DFT results

Compound & Symmetry & System & Theory & Remark & Surface energy γ [J/m²] \\
\hline
trigonal B8 Ba24 O24 P7 Rh1 (10$\bar{1}$1) & P$\bar{3}$m1, no. 164 & - & r2SCAN & - & 0.66 \\
GeSiSe3 & P21/c & (210) surface & r²SCAN+D4 & perhaps lowered by a distortion & 0.20 \\
monoclinic Ge8 Se24 Si3 Zr1 (311) & C2, no. 5 & - & r²SCAN+rVV10 & - & 0.55 \\
tetragonal Ge2 Hf2 Ti1 (110) & P4/mbm, no. 127 & - & r2SCAN & - & 2.13 \\
monoclinic Ba2 S4 Sn1 (100) & P2$_{1}$/c, no. 14 & - & r²SCAN+rVV10 & - & 0.55 \\
trigonal C1 Sn2 Ta2 (0001) & P$\bar{3}$m1, no. 164 & - & r2SCAN & - & 0.12 \\
cubic Laves phase ScNi$_{2}$ (211) & - & no spin & r2SCAN & - & 2.10 \\
rhombohedral N4 Zr3 (11$\bar{2}$0) & R3m, no. 160 & - & PBEsol & - & 1.86 \\
Ta2Co2GaSb & I-42d & (213) surface, no spin & r²SCAN+rVV10 & may be polar & 2.76 \\
rhombohedral Ga3 Ge1 Te2 (0001) & R3m, no. 160 & - & r²SCAN+rVV10 & - & 0.15 \\
triclinic Al2 Fe3 Si3 (10$\bar{2}$) & P$\bar{1}$, no. 2 & no spin & r2SCAN & - & 2.10 \\
orthorhombic S1 Si8 Te1 Ti6 (001) & Imm2, no. 44 & - & r2SCAN & - & 0.14 \\
tetragonal Ca3 Ga2 O12 Te2 (001) & I4$_{1}$/acd, no. 142 & - & r2SCAN & - & 1.18 \\
hexagonal Rh5 Y1 (10$\bar{1}$2) & P6/mmm, no. 191 & - & r2SCAN & - & 2.05 \\
ZnC2O4 & P21/c & (110) surface & r2SCAN & - & 0.25 \\
hexagonal N6 Zr5 (10$\bar{1}$3) & P6$_{3}$/mmc, no. 194 & - & r2SCAN & - & 1.98 \\
orthorhombic Re1 Zn5 Zr6 (100) & Cmmm, no. 65 & - & r2SCAN & - & 1.85 \\
tetragonal Ir5 Si4 (201) & P4/m, no. 83 & - & r2SCAN & - & 1.08 \\
hexagonal N1 Si3 Ti5 (11$\bar{2}$2) & P6$_{3}$/mcm, no. 193 & - & r2SCAN & - & 2.10 \\
tetragonal Al1 Be1 Cr1 O4 (001) & P4$_{1}$22, no. 91 & - & r2SCAN & may be polar & 2.12 \\
tetragonal Ag5 Cu2 Pt1 (112) & P4/mmm, no. 123 & - & r2SCAN & - & 1.10 \\
trigonal C1 Y2 (01$\bar{1}$2) & P$\bar{3}$m1, no. 164 & - & r2SCAN & - & 0.99 \\
cubic B6 Ni20 Sn3 (111) & Fm$\bar{3}$m, no. 225 & no spin & r2SCAN & - & 1.83 \\
tetragonal Ge1 Pd6 Pt1 Te2 (001) & I4mm, no. 107 & - & r2SCAN & - & 0.44 \\